- hydroxylated monoclinic ZrO2(-111), with 4.5 bridging OH per nm², surface Zr atom (bonded to 6 O; 1.9 Å below the adsorbate-free surface's top heavy atom) beside the adsorbed product of the step O-H* + (O)2Zr(NMe2)2* → (O)3Zr(NMe2)* + HNMe2 (earlier: Zr(NMe2)4 binds at O-H and loses NMe2 as HNMe2, then the grafted group loses NMe2 as HNMe2 to another O-H), coverage 0.75 per nm²: r2SCAN ΔSCF on r2SCAN+rVV10 geometries (remark: its lab check passed, but had no case like this; the product may have lower forms; less sure for a transition metal in a compound) Zr 3d5/2 CLS relative to the substrate component -0.06 eV, initial-state term of ΔE_B(Zr 3d5/2) relative to the substrate line -0.17 eV, screening component of the substrate-referenced zirconium 3d5/2 binding-energy shift 0.11 eV